At the r²SCAN+rVV10 level, a slab model of the orthorhombic Pca21 HfO2 (010) surface (free-standing, 4 cation layers) (polar axis along c, clean surfaces) (remark: the same calculation in HSE06 missed its lab check; it may have no barrier to the lower form; only metastable; the k-mesh can miss a band edge) shows an E_vac − E_VBM(bulk) averaged over both surfaces of 7.85 eV.
According to r²SCAN+rVV10, a free-standing (100) film of 6 cation layers cut from monoclinic (P21/c) ZrO2 (with 2 HCl taken up on each face per 28 Å² cell) (remark: not checked against measurements; sensitive to the arrangement of H; the k-mesh can miss a band edge) has a two-surface average ionization energy (IE) of 8.01 eV, an electron affinity averaged over both surfaces of 4.37 eV and a calculated band gap (counting any surface states) of 3.64 eV.
At the one-shot HSE06 on r²SCAN+rVV10 orbitals and geometries level, a free-standing (111) film of 5 cation layers cut from monoclinic (P21/c) Hf0.5Zr0.5O2 (Hf and Zr in alternate planes, at -3% biaxial strain, bare) (remark: this method missed its lab check; the k-mesh can miss a band edge) shows an E_vac − E_VBM(bulk) on the side with the higher vacuum level of 8.34 eV and an ionisation potential from the bulk valence band maximum at the lower-vacuum-level face of 8.31 eV.